1. wurtzite CdS (P63mc), (10-10) surface, 10.7 Å film: HSE06@PBE valence band maximum below the vacuum level 6.56 eV [lab value: CdS (P63mc): ionisation energy 7.21 eV]
2. (11-20)-oriented MgGeN2 surface (R-3m, rhombohedral), 4.4 Å thick layer: PBE valence band maximum below the vacuum level 4.14 eV
3. (10-10)-oriented MgCd2Zn3O6 surface (P31m, trigonal), 5.1 Å thick layer: PBE valence band maximum below the vacuum level 5.75 eV
4. (010)-oriented Al3PAsSb surface (Imm2, orthorhombic), 8.2 Å thick layer: PBEsol valence band maximum below the vacuum level 4.97 eV